Computed values

According to DFT (r2SCAN), CsNaSi₂O₅ (Pna2₁, no. 33) has a modulus of rigidity (G) of 24 GPa and a Young's modulus of elasticity of 59 GPa. At the r2SCAN+rVV10 level, AgPbBiTe₃ (P3m1, no. 156) shows a modulus of rigidity (G) of 17 GPa and a Young's modulus of elasticity of 45 GPa. At the DFT (r2SCAN) level, Sc₂Co₅B₄ (Pbam, no. 55) shows a modulus of rigidity (G) of 132 GPa and a Young's modulus of elasticity of 328 GPa. At the DFT (r2SCAN) level, Y₃BiRu₄O₁₄ (R3̄m, no. 166) shows a modulus of rigidity (G) of 92 GPa and a Young's modulus of elasticity of 239 GPa. According to DFT (r2SCAN), Ba₃Ir₂Zn₇ (I4/mmm, no. 139) has a modulus of rigidity (G) of 18 GPa and a Young's modulus of elasticity of 47 GPa. At the DFT (r2SCAN) level, SrMg(CO₃)₂ (R3̄, no. 148) shows a modulus of rigidity (G) of 38 GPa and a Young's modulus of elasticity of 100 GPa. At the r2SCAN+rVV10 level, Ge3TeSe2 (Cmc21) shows a modulus of rigidity (G) of 20 GPa and a Young's modulus of elasticity of 48 GPa. According to DFT (r2SCAN), HfZrO (P-31m) has a modulus of rigidity (G) of 103 GPa and a Young's modulus of elasticity of 259 GPa. At the DFT (r2SCAN) level, Sc₇Al₈TiF₄₈ (R3̄, no. 148) shows a modulus of rigidity (G) of 36 GPa and a Young's modulus of elasticity of 70 GPa. According to DFT (r2SCAN), NdCd (Pm-3m) has a modulus of rigidity (G) of 20 GPa and a Young's modulus of elasticity of 54 GPa. At the DFT (r2SCAN) level, GdLu₃S₆ (P2₁/m, no. 11) shows a modulus of rigidity (G) of 39 GPa and a Young's modulus of elasticity of 101 GPa. At the DFT (r2SCAN) level, Mn₃Co₄Ge (I4/mmm, no. 139) shows a modulus of rigidity (G) of 116 GPa and a Young's modulus of elasticity of 293 GPa. According to DFT (r2SCAN), Dy₃Ni₃Cu (Cmcm, no. 63) has a modulus of rigidity (G) of 22 GPa and a Young's modulus of elasticity of 62 GPa. At the DFT (r2SCAN) level, Hf₂Mo₂C₃ (R3̄m, no. 166) shows a modulus of rigidity (G) of 137 GPa and a Young's modulus of elasticity of 350 GPa. According to DFT (LDA), Zr5O2N (C2/c) has a modulus of rigidity (G) of 113 GPa and a Young's modulus of elasticity of 286 GPa. According to r2SCAN+U, CaMnTi₂O₆ (R3, no. 146) has a modulus of rigidity (G) of 68 GPa and a Young's modulus of elasticity of 179 GPa. According to DFT (r2SCAN), HoZrN₂ (R3̄m, no. 166) has a modulus of rigidity (G) of 162 GPa and a Young's modulus of elasticity of 391 GPa. At the r2SCAN+D4 level, PrRhI (P4/nmm) shows a modulus of rigidity (G) of 14 GPa and a Young's modulus of elasticity of 36 GPa. According to DFT (r2SCAN), Zr5Pb3 (P63/mcm) has a modulus of rigidity (G) of 46 GPa and a Young's modulus of elasticity of 120 GPa. At the DFT (r2SCAN) level, Ti₃TaN₄ (Pm3̄m, no. 221) shows a modulus of rigidity (G) of 195 GPa and a Young's modulus of elasticity of 484 GPa. At the r2SCAN+rVV10 level, In15VSe16S8 (Cm) shows a modulus of rigidity (G) of 7 GPa and a Young's modulus of elasticity of 20 GPa. According to DFT (r2SCAN), PuCuAl (Imma, no. 74) has a modulus of rigidity (G) of 50 GPa and a Young's modulus of elasticity of 125 GPa. According to r2SCAN+rVV10, Sc₅SbSe₄ (Immm, no. 71) has a modulus of rigidity (G) of 46 GPa and a Young's modulus of elasticity of 117 GPa. At the r2SCAN+rVV10 level, RhCd₇Zn₈Sn₁₆Sb₃₂ (P4̄, no. 81) shows a modulus of rigidity (G) of 18 GPa and a Young's modulus of elasticity of 47 GPa.